[r²SCAN] ordered Hf0.5Ti2.5In2 in P4/mmm: electrons per atom (filled shells, Hf 5d) = 3.1, band centre from the Fermi level (filled shells, Hf 5d) = -1.63 eV, electrons per atom (filled shells, Ti 3d) = 2.9, band centre from the Fermi level (filled shells, Ti 3d) = -1.45 eV, electrons per atom (filled shells, In 5s) = 1.1, band centre from the Fermi level (filled shells, In 5s) = -6.39 eV
[r²SCAN] Fe2RuGe in F-43m: electrons per atom (filled shells, Fe 3d) = 6.8, band centre from the Fermi level (filled shells, Fe 3d) = -2.70 eV, electrons per atom (filled shells, Ru 4d) = 7.6, band centre from the Fermi level (filled shells, Ru 4d) = -2.90 eV, electrons per atom (filled shells, Ge 4s) = 1.4, band centre from the Fermi level (filled shells, Ge 4s) = -10.19 eV
[r²SCAN] Zr2Co2Ni in C2/c: electrons per atom (filled shells, Zr 4d) = 3.1, band centre from the Fermi level (filled shells, Zr 4d) = -2.40 eV, electrons per atom (filled shells, Co 3d) = 7.9, band centre from the Fermi level (filled shells, Co 3d) = -2.02 eV, electrons per atom (filled shells, Ni 3d) = 8.8, band centre from the Fermi level (filled shells, Ni 3d) = -2.00 eV
[r²SCAN] NaP2 in C2/m: electrons per atom (filled shells, P 3p) = 3.6, band centre from the valence band top (filled shells, P 3p) = -3.88 eV
[r²SCAN] SrMgRhCu in R3m: electrons per atom (filled shells, Rh 4d) = 9.0, band centre from the Fermi level (filled shells, Rh 4d) = -1.84 eV, electrons per atom (filled shells, Cu 3d) = 9.8, band centre from the Fermi level (filled shells, Cu 3d) = -2.86 eV
[r²SCAN] Na5H7Se4O18 in P-1: electrons per atom (filled shells, H 1s) = 0.4, band centre from the valence band top (filled shells, H 1s) = -6.47 eV, electrons per atom (filled shells, Se 4p) = 1.4, band centre from the valence band top (filled shells, Se 4p) = -5.11 eV, electrons per atom (filled shells, O 2p) = 4.9, band centre from the valence band top (filled shells, O 2p) = -2.16 eV
[r²SCAN] Mg5Ge3 in I4/mcm: electrons per atom (filled shells, Ge 4s) = 1.7, band centre from the Fermi level (filled shells, Ge 4s) = -8.57 eV, electrons per atom (filled shells, Ge 4p) = 4.1, band centre from the Fermi level (filled shells, Ge 4p) = -2.83 eV
[r2SCAN+rVV10] Al4SnSe7 in Pc: electrons per atom (filled shells, Al 3p) = 1.7, electrons per atom (filled shells, Sn 5s) = 1.9, band centre from the valence band top (filled shells, Sn 5s) = -5.00 eV, electrons per atom (filled shells, Sn 5p) = 1.7, electrons per atom (filled shells, Se 4p) = 4.6, band centre from the valence band top (filled shells, Se 4p) = -2.24 eV
[r2SCAN+U] Li4MnHfO6 in C2: electrons per atom (filled shells, Mn 3d) = 4.8, band centre from the valence band top (filled shells, Mn 3d) = -3.40 eV, electrons per atom (filled shells, Hf 5d) = 1.8, band centre from the valence band top (filled shells, Hf 5d) = -3.03 eV, electrons per atom (filled shells, O 2p) = 5.1, band centre from the valence band top (filled shells, O 2p) = -1.96 eV
[r2SCAN+rVV10] Ge2AsTe6 in C2/c: electrons per atom (filled shells, Ge 4s) = 1.7, band centre from the Fermi level (filled shells, Ge 4s) = -8.00 eV, electrons per atom (filled shells, Ge 4p) = 2.4, band centre from the Fermi level (filled shells, Ge 4p) = -4.30 eV, electrons per atom (filled shells, As 4s) = 1.9, band centre from the Fermi level (filled shells, As 4s) = -10.82 eV
[r²SCAN] Nb6CoRu5 in C2/m: electrons per atom (filled shells, Nb 4d) = 4.1, band centre from the Fermi level (filled shells, Nb 4d) = -2.98 eV, electrons per atom (filled shells, Co 3d) = 7.7, band centre from the Fermi level (filled shells, Co 3d) = -2.74 eV, electrons per atom (filled shells, Ru 4d) = 7.3, band centre from the Fermi level (filled shells, Ru 4d) = -3.12 eV
[r²SCAN] Y2Rh6BC in Fm-3m: electrons per atom (filled shells, C 2p) = 3.1, band centre from the Fermi level (filled shells, C 2p) = -5.70 eV
[r²SCAN] La8CoCu2 in C2/m: electrons per atom (filled shells, Cu 3d) = 9.6, band centre from the Fermi level (filled shells, Cu 3d) = -3.32 eV
[r²SCAN] Bi3InO7 in C2221: electrons per atom (filled shells, In 5p) = 0.7, band centre from the valence band top (filled shells, In 5p) = -3.92 eV, electrons per atom (filled shells, O 2p) = 4.9, band centre from the valence band top (filled shells, O 2p) = -3.06 eV
[r²SCAN] VPtAl2 in P4/mmm: electrons per atom (filled shells, V 3d) = 4.0, band centre from the Fermi level (filled shells, V 3d) = -1.46 eV, electrons per atom (filled shells, Pt 5d) = 9.0, band centre from the Fermi level (filled shells, Pt 5d) = -4.02 eV, electrons per atom (filled shells, Al 3p) = 2.3, band centre from the Fermi level (filled shells, Al 3p) = -3.95 eV
[r2SCAN+U] ZnV4(PO4)6 in P-1: electrons per atom (filled shells, Zn 3d) = 9.9, band centre from the valence band top (filled shells, Zn 3d) = -4.25 eV, electrons per atom (filled shells, V 3d) = 2.9, band centre from the valence band top (filled shells, V 3d) = -3.61 eV, electrons per atom (filled shells, P 3p) = 1.0, band centre from the valence band top (filled shells, P 3p) = -6.06 eV
[r²SCAN] Co3Pt2Ga8 in Cmmm: electrons per atom (filled shells, Co 3d) = 8.0, band centre from the Fermi level (filled shells, Co 3d) = -1.64 eV, electrons per atom (filled shells, Pt 5d) = 9.0, band centre from the Fermi level (filled shells, Pt 5d) = -4.11 eV, electrons per atom (filled shells, Ga 4s) = 1.1, band centre from the Fermi level (filled shells, Ga 4s) = -7.16 eV
[r2SCAN+U] CuS2O7 in P-1: electrons per atom (filled shells, Cu 3d) = 9.1, band centre from the valence band top (filled shells, Cu 3d) = -2.95 eV, electrons per atom (filled shells, S 3p) = 1.3, band centre from the valence band top (filled shells, S 3p) = -6.46 eV, electrons per atom (filled shells, O 2p) = 4.9, band centre from the valence band top (filled shells, O 2p) = -3.09 eV
[r²SCAN] Kurrol's salt (NaPO3) in P21/c: electrons per atom (filled shells, P 3p) = 1.2, band centre from the valence band top (filled shells, P 3p) = -5.37 eV, electrons per atom (filled shells, O 2p) = 5.0, band centre from the valence band top (filled shells, O 2p) = -2.59 eV
[r²SCAN] KPt(PO4)2 in P-3: electrons per atom (filled shells, K 3p) = 6.0, band centre from the Fermi level (filled shells, K 3p) = -10.87 eV, electrons per atom (filled shells, Pt 5d) = 7.4, band centre from the Fermi level (filled shells, Pt 5d) = -4.22 eV, electrons per atom (filled shells, P 3p) = 1.1, band centre from the Fermi level (filled shells, P 3p) = -5.17 eV
[r²SCAN] YMgAgAl in F-43m: electrons per atom (filled shells, Y 4d) = 2.6, band centre from the Fermi level (filled shells, Y 4d) = -2.19 eV, electrons per atom (filled shells, Ag 4d) = 9.8, band centre from the Fermi level (filled shells, Ag 4d) = -5.30 eV, electrons per atom (filled shells, Al 3p) = 2.8, band centre from the Fermi level (filled shells, Al 3p) = -2.22 eV
[r²SCAN] La2Au3Zn in Fmmm: electrons per atom (filled shells, Zn 3d) = 10, band centre from the Fermi level (filled shells, Zn 3d) = -7.56 eV
[r²SCAN] VIr2Zn in P4/mmm: electrons per atom (filled shells, V 3d) = 3.8, band centre from the Fermi level (filled shells, V 3d) = -2.64 eV, electrons per atom (filled shells, Ir 5d) = 8.1, band centre from the Fermi level (filled shells, Ir 5d) = -3.16 eV, electrons per atom (filled shells, Zn 3d) = 10, band centre from the Fermi level (filled shells, Zn 3d) = -7.22 eV
[r²SCAN] La2CoNiC in P4/mmm: electrons per atom (filled shells, Ni 3d) = 8.9, band centre from the Fermi level (filled shells, Ni 3d) = -1.30 eV, electrons per atom (filled shells, C 2p) = 3.3, band centre from the Fermi level (filled shells, C 2p) = -3.03 eV
[r²SCAN] La3Cu9In2 in Immm: electrons per atom (filled shells, La 5d) = 2.5, band centre from the Fermi level (filled shells, La 5d) = -2.43 eV, electrons per atom (filled shells, La 4f) = 0.2, band centre from the Fermi level (filled shells, La 4f) = -1.81 eV, electrons per atom (filled shells, Cu 3d) = 9.7, band centre from the Fermi level (filled shells, Cu 3d) = -3.04 eV
[r2SCAN+rVV10] CsRb3Hg4Br12 in R32: electrons per atom (filled shells, Br 4p) = 5.6, band centre from the valence band top (filled shells, Br 4p) = -1.03 eV
[r²SCAN] Pd3RhTe6 in R3: electrons per atom (filled shells, Te 5p) = 4.1, band centre from the Fermi level (filled shells, Te 5p) = -3.42 eV
[r²SCAN] Rb2Pb2Ti2O7 in P-3m1: electrons per atom (filled shells, Rb 4p) = 6.0, band centre from the valence band top (filled shells, Rb 4p) = -8.91 eV, electrons per atom (filled shells, Pb 6s) = 1.6, band centre from the valence band top (filled shells, Pb 6s) = -5.30 eV, electrons per atom (filled shells, Pb 6p) = 1.2, band centre from the valence band top (filled shells, Pb 6p) = -2.08 eV
[r²SCAN] CsHg2 in Imma: electrons per atom (filled shells, Cs 5p) = 6.0, band centre from the Fermi level (filled shells, Cs 5p) = -10.39 eV, electrons per atom (filled shells, Hg 5d) = 10, band centre from the Fermi level (filled shells, Hg 5d) = -7.54 eV
[r²SCAN] Sc2FeNiC in P4/mmm: electrons per atom (filled shells, Sc 3d) = 1.9, band centre from the Fermi level (filled shells, Sc 3d) = -1.95 eV, electrons per atom (filled shells, Fe 3d) = 6.7, band centre from the Fermi level (filled shells, Fe 3d) = -2.21 eV, electrons per atom (filled shells, Ni 3d) = 8.9, band centre from the Fermi level (filled shells, Ni 3d) = -1.61 eV
[r²SCAN] Ti3TaIn2 in P-3m1: electrons per atom (filled shells, In 5p) = 2.6, band centre from the Fermi level (filled shells, In 5p) = -2.47 eV
[r²SCAN] FePd6Te in P4/mmm: electrons per atom (filled shells, Te 5p) = 3.9, band centre from the Fermi level (filled shells, Te 5p) = -5.22 eV